- Ba4RhAsBrCl (space group P2/m), -1% uniaxial strain along [010]: GGA-PBEsol (remark: doubtful) total (electronic + ionic) dielectric constant 21.7
- platinum dibromide (space group P21/c): r²SCAN total (electronic + ionic) dielectric constant 6.2
- LaLu3S4F4 (space group Imm2): r²SCAN total (electronic + ionic) dielectric constant 26.6
- PoGa2S4 (space group I4/m): GGA-PBEsol total (electronic + ionic) dielectric constant 13.5